silver(001)/potassium chloride (001) stack; r2SCAN+rVV10 (remark: this method failed a lab check: a work of adhesion's change between two substrates); interfacial cleavage energy 0.370 J m⁻²; adhesion work (no more than twice the surface energy of the metal) 0.371 J m⁻²; wetting angle θ 136 degrees
orthorhombic dicobalt silicide (100) deposited on tungsten(110) [Im-3m], fit 3; r2SCAN+rVV10; work of separation (WoS) 5.52 J m⁻²; shortest interatomic distance across the interface 2.24 Å; work function difference (Co2Si minus W) -0.960 eV
cubic ZrRh3(100) deposited on cubic BaMoO3(100); r2SCAN+rVV10; work of separation (WoS) 3.61 J m⁻²; shortest interatomic distance across the interface 2.02 Å; work function difference (ZrRh3 minus BaMoO3) 1.26 eV
cubic copper(111) deposited on orthorhombic IrGe(001), fit 2; r2SCAN+rVV10; work of separation (WoS) 2.78 J m⁻²; shortest interatomic distance across the interface 2.33 Å; work function difference (Cu minus IrGe) 0.209 eV
tetragonal NbPd3(001) deposited on tetragonal NbBO4(110); r2SCAN+rVV10; shortest interatomic distance across the interface 1.98 Å; dipole potential step across the interface -0.708 eV
I-43m Pd16S7(110) on Fd-3m C(110); r2SCAN+rVV10 with HSE06 band edges (remark: this method failed a lab check: a barrier's change between two metals on one substrate); Schottky barrier Φn 3.97 eV; Schottky barrier Φp 1.34 eV
monolayer PtSeS stacked on monolayer tungsten disulfide; r2SCAN+rVV10 with HSE06 band edges; electron barrier from WS2 into PtSeS -0.771 eV
hexagonal Ti2InN(0001) deposited on tetragonal barium trisulfide (100); r2SCAN+rVV10; shortest interatomic distance across the interface 2.33 Å; dipole potential step across the interface -0.655 eV